Computed values

| Crystal | Case | Theory | Remark | Effective U of the defect [eV] |
|---|---|---|---|---|
| self-trapped holes (a peroxide at charge +2) in amorphous In-Ga-Zn oxide (In:Ga:Zn = 3:2:1) | on atoms within a few Å of an O site at the top of the valence band, originally bonded to Zn at 1.90 Å, In at 2.08 Å, In at 2.10 Å | HISS | a learned potential made the glass; not checked against measurements, and a related check on crystals missed; a single hole may be bound too weakly; one site in one model | -0.41 |